First-principles data

DFT (r2SCAN) predicts that BaMgPd₂Zn₂ (P-3m1) ((11-20) in-plane biaxial strain of +0.5%) has an atomic volume of 21.6 Å3/atom.